Calculated properties

PBEsol predicts that Sn solute atom at the [001] symmetric tilt Σ5 (310) grain boundary in face-centred cubic Rh (Γ = 1/0.91 atoms/nm²) (remark: the same calculation in r2SCAN missed its lab check) has a minimum segregation energy over all sites, relative to a substitutional site in bulk Rh (negative if bound) of -0.64 eV.

HSE06+rVV10 on r2SCAN+rVV10 geometries predicts that one Bi atom on free-standing pristine monolayer 1T-HfSe2 (remark: the same calculation in r2SCAN+rVV10 missed its lab check; may not be converged) has a depth of the deepest binding site below the free-atom energy (positive if bound) of 0.32 eV and an energy of the transition state for crossing the sheet, with the free atom as zero of 2.75 eV.

HSE06 gives an adatom of H on the Se face on free-standing monolayer WSSe (Janus 2H) (remark: the same atoms are lower as another defect; such sites, shapes and spins missed their lab check) a μ_spin, net, at charge +1 of 0.0 μ_B, a shortest H–W bond length, charge state +1 of 1.76 Å, a height of the H atom above the outermost atomic plane (q = +1) of 0.10 Å, a Bader net charge on hydrogen in charge state +1 of -0.06 e, a μ_spin, net, at charge 0 of 1 μ_B and a shortest H–Se bond length, charge state 0 of 1.56 Å.

r2SCAN predicts that zinc-blende-structured Al0.83Sc0.17N with 2.08 compensating cation vacancies per 100 cation sites and 2.08 compensating N vacancies per 100 N sites (fully relaxed, single Al39Sc8N47 SQS) (remark: not checked against measurements) has a total energy relative to the wurtzite structure of 90.8 meV per formula unit.

transition-state theory on r2SCAN+rVV10 (no better than guessing on published processes) gives the initial uptake of RuO4 after the inhibitor 2,2,6,6-tetramethyl-3,5-heptanedione (enol) (100 Pa; a layer with a one-molecule gap in each cell wherever it stays) on bare ruthenium(0001) versus amorphous SiO2, OH coverage 4.1 nm⁻² (at 10 Pa precursor) (remark: this method missed its lab check on sticking probabilities; first steps on ideal surfaces, not a film's selectivity; one patch of a glass that a learned potential made; the limits are for a further step that takes 1 s or no time; the slab has a lower form; this approach missed its lab check on selectivity; uptake on Ru(0001) is rough; uptake on SiO2 is rough) a lower bound on log10(r_uptake on Ru(0001) / r_uptake on SiO2) at 150 °C of 11.3, a lower bound on log10(r_uptake on Ru(0001) / r_uptake on SiO2) at 350 °C of 2.8, an upper limit of the common logarithm of the uptake rate on Ru(0001) divided by that on SiO2, 150 °C of 23.4 and an upper limit of the common logarithm of the uptake rate on Ru(0001) divided by that on SiO2, 350 °C of 4.9.

PBEsol predicts that substitutional Mg on the Ru site in Ru2Al3 (space group I4/mmm, tetragonal) (remark: not checked against measurements) has a ΔEf relative to the most stable Mg site (Ru-rich limit set by E_f = 0 for a native defect) of 2.74 eV, a ΔEf relative to the most stable Mg site (Al-rich limit set by E_f = 0 for a native defect) of 0.00 eV and a formation energy relative to the most stable Mg site, at the midpoint of the chemical potential range of 0.92 eV.

RPBE//rev-vdW-DF2 gives the dissociation step *CH2NCH2 → *CH2N + *CH2 on the (100) facet of HfN terminated by both Hf and N (remark: the program warned about an electronic state) a forward barrier Ea,fwd, referenced to the adsorbed reactant of 1.12 eV.

r2SCAN + spin-orbit coupling + Boltzmann transport with a constant mean free path predicts that Li2La2Si3 (space group Cmcm) (r2SCAN structure, axes a < c < b) (remark: not checked against measurements) has a transverse orbital magnetoresistance Δρ/ρ at Bλ = 100 T nm (averaged over three axes) of 11 %, a transverse orbital magnetoresistance Δρ/ρ at Bλ = 1000 T nm (averaged over three axes) of 250 %, a longitudinal orbital MR (three-axis average, field × mean free path = 100 T nm) of 4.1 % and a longitudinal orbital MR (three-axis average, field × mean free path = 1000 T nm) of 41 %.

transition-state theory on rev-vdW-DF2//r2SCAN+rVV10 gives the reaction O-H* + MoCl5 → O-MoCl4* + HCl at a full inhibitor layer of acetic acid (bound by AcOH + OH* → C2H3O2* + H2O; 5.4 per nm²), less one molecule per cell, on a-Al2O3 (7.2 OH/nm²) (A = 1.11 nm², P = 10 Pa) (remark: not checked against measurements; a surface atom is drawn up, over an unknown barrier; from a constrained structure, not a true saddle; one patch of a glass that a learned potential made; the reference layer relaxed to a lower form; the slab has a lower form; the top may be a constrained point on the way into the layer; with estimated vibrations) a log10 of the site-normalized net reaction rate in s⁻¹ at 250 °C, with competing channels neglected of -17.1, a log10 of the site-normalized net reaction rate in s⁻¹ at 400 °C, with competing channels neglected of -13.9 and a log10 of the site-normalized net reaction rate in s⁻¹ at 550 °C, with competing channels neglected of -11.8.

ωB97M-V/SMD//B3LYP-D4 with 12 explicit outer waters plus a DLPNO-CCSD(T) correction found without them predicts that C5H7NO4²⁻ coordination to aqueous [Cu(H2O)4]⁺ forming [Cu(C5H7NO4)(H2O)]⁻ with loss of 3 H2O (ligand, in any protonation state: L-glutamate) (remark: the same calculation in ωB97M-V/SMD missed its lab check; the method's mean absolute error on like measurements is 2.3 log units) has a log K for binding at 25 °C of 9.8.

rev-vdW-DF2 gives an adsorbed N atom on IrSi(011) with Si termination (axes b < a < c, 1.3 N atoms/nm², most stable site) (remark: this method missed its lab check on pure metals) a binding energy of N to the surface with respect to gaseous NH3 minus 3/2 H2 (negative when exothermic) of 1.46 eV.

HSE06 ΔSCF on r2SCAN geometries predicts that a defect pair of substitutional Al on the Ge site and a missing O atom in rutile GeO2 (space group P42/mnm, tetragonal) (charge -1, atom: Al with 5 O at 1.78 to 1.86 Å, part of the defect) (remark: such values missed their lab check, which had only other elements) has an Al 2p core-level shift with respect to Al_Ge in the -1 charge state of 0.26 eV.

scalar-relativistic ωB97M-V gives the isolated neutral Ne–Br diatomic system (lowest electronic state found, relative to the separated-atom limit) (remark: not checked against measurements) a potential energy of interaction with the atoms 1.6 Å apart of 5.913 eV, a potential energy of interaction with the atoms 1.8 Å apart of 2.840 eV, a potential energy of interaction with the atoms 2 Å apart of 1.324 eV, a potential energy of interaction with the atoms 2.2 Å apart of 0.596 eV, a potential energy of interaction with the atoms 2.4 Å apart of 0.253 eV and a potential energy of interaction with the atoms 2.6 Å apart of 0.097 eV.

r2SCAN+rVV10 predicts that polar orthorhombic (Pca21) Hf0.5Zr0.5O2 with Si on 6.25% of the cation sites ((001) film at -3% biaxial strain, one quasi-random Hf15Zr15Si2O64 cell) (remark: not checked against measurements) has an a lattice parameter of 5.135 Å, a cell parameter b of 4.872 Å and a cell parameter c of 5.146 Å.

one-shot HSE06 on r2SCAN+rVV10 orbitals and geometries gives an unsupported 6-cation-layer (100) slab cleaved from ferroelectric o-HfO2 (Pca21) (c as the polar axis, uptake of 2 HF per surface in a 25 Å² cell) (remark: this method missed its lab check; sensitive to the arrangement of H; the k-mesh can miss a band edge) an E_vac − E_VBM(bulk) averaged over both surfaces of 8.34 eV.

HSE06 on r2SCAN geometries (VASP) predicts that interstitial Na at the I3 (T2) stacking fault on (0001) in Ge (space group P63/mmc, hexagonal) (q = +1) (remark: not checked against measurements) has a segregation energy E_seg for the most favourable site at or adjacent to the fault (negative for binding) of 0.015 eV.